DFT results

| crystal | system | method | result |
|---|---|---|---|
| gaseous SiF3Cl | name: chlorotrifluorosilane | ωB97X-D3(BJ) | Hirshfeld charge on the Si atom 0.59 e; Hirshfeld charge on each F atom -0.18 e; Hirshfeld charge on the Cl atom -0.07 e |
| gaseous Si(allyl)Cl3⁺ | doublet, cation of: (allyl)trichlorosilane | ωB97X-D3(BJ) | Hirshfeld charge on the Si atom 0.41 e; Hirshfeld charge on the allyl ligand 0.60 e; least positive Hirshfeld charge on one Cl atom -0.01 e; most positive Hirshfeld charge on one Cl atom 0.01 e; Hirshfeld spin population on the Si atom 0.08; Hirshfeld spin population on the allyl ligand 0.86 |
| gaseous SiClI | name: chloroiodosilylene | ωB97X-D3(BJ) | Hirshfeld charge on the Si atom 0.23 e; Hirshfeld charge on the Cl atom -0.13 e; Hirshfeld charge on the I atom -0.10 e |
| gaseous Si(O)MeF⁻ | doublet, anion of: fluoro(methyl)oxosilicon | ωB97X-D3(BJ) | Hirshfeld charge on the Si atom 0.11 e; Hirshfeld charge on the O atom -0.61 e; Hirshfeld charge on the methyl ligand -0.22 e; Hirshfeld charge on the F atom -0.28 e; Hirshfeld spin population on the Si atom 0.67; Hirshfeld spin population on the O atom 0.14 |
| gaseous SiHCl3⁻ | doublet, anion of: trichlorosilane (TCS) | ωB97X-D3(BJ) | Hirshfeld charge on the Si atom 0.10 e; Hirshfeld charge on the H atom -0.11 e; least positive Hirshfeld charge on one Cl atom -0.37 e; most positive Hirshfeld charge on one Cl atom -0.25 e; Hirshfeld spin population on the Si atom 0.57; Hirshfeld spin population on the H atom 0.03 |
| gaseous SiH2F2 | name: difluorosilane | ωB97X-D3(BJ) | Hirshfeld charge on the Si atom 0.52 e; Hirshfeld charge on each H atom -0.06 e; Hirshfeld charge on each F atom -0.20 e |
| gaseous SiMe2(CF3)⁻ | singlet, anion of: dimethyl(trifluoromethyl)silicon | ωB97X-D3(BJ) | Hirshfeld charge on the Si atom -0.15 e; Hirshfeld charge on each methyl ligand -0.24 e; Hirshfeld charge on the trifluoromethyl ligand -0.36 e |
| gaseous SiF2(NiPr2)⁺ | singlet, cation of: (diisopropylamido)difluorosilicon | ωB97X-D3(BJ) | Hirshfeld charge on the Si atom 0.70 e; Hirshfeld charge on each F atom -0.13 e; Hirshfeld charge on the diisopropylamido ligand 0.56 e |